DFT results

Crystal; Case; Theory; Remark; Result
bond scission of adsorbed CH3C(O)O that gives CH2C(O)O* and H* on ruthenium (10-11); -; r²SCAN+rVV10//rev-vdW-DF2; not checked against measurements; ΔE of reaction with adsorbates at infinite separation -0.34 eV
clean Mo(110) surface; "reaction C2H5S* + H2 → C2H6S + H* at a full inhibitor layer of diethyl sulfide (bound by Et2S → C2H5S* + C2H5*; 2.6 per nm²), surface cell area 1.54 nm²"; rev-vdW-DF2//r²SCAN+rVV10; "r2SCAN+rVV10 missed its lab check on layers' densities and losses; the reference surface relaxed to a lower form"; "energy of the adsorbed products relative to the separated reactants 0.37 eV; ΔE, separated reactants → separated products 1.80 eV; desorption energy of the gaseous by-product 1.43 eV"